First-principles data

formula  functional  remark  result
monolayer MoS2 on Cd(0001)  r2SCAN+rVV10  -  energy per unit area to separate the interface into unrelaxed slabs 0.506 J m-2; interlayer distance 3.11 Å; work function Φ of the contact 3.85 eV; vacuum level change (sheet-covered minus bare surface) 0.621 eV
In0.1875Ga0.8125As0.25Sb0.75/In0.625Al0.375As0.5Sb0.5 heterostructure on a (001) GaSb substrate  HSE06 with spin–orbit coupling  -  CBM of In0.625Al0.375As0.5Sb0.5 relative to In0.1875Ga0.8125As0.25Sb0.75 0.156 eV; VBM of In0.1875Ga0.8125As0.25Sb0.75 relative to In0.625Al0.375As0.5Sb0.5 0.314 eV; calculated energy gap of In0.1875Ga0.8125As0.25Sb0.75 0.313 eV; calculated energy gap of In0.625Al0.375As0.5Sb0.5 0.784 eV
Pnma BaCl2(001) on Pnma PbCl2(001)  r2SCAN+rVV10 with HSE06 band edges  -  VBM of BaCl2 relative to PbCl2 0.0950 eV; CBM of BaCl2 relative to PbCl2 2.09 eV
P42/mnm MoO2(101) on F-43m GaP(110)  r2SCAN+rVV10  this method failed a lab check: work of separation  work of separation 0.981 J m-2